| Crystal | Space group | Theory | Remark | ⟨v_F⟩ [10⁵ m/s] | Spin polarization P close to the Fermi level [%] |
|---|---|---|---|---|---|
| PdV | Pm-3m | LDA | doubtful | 2.967 | 33.59 |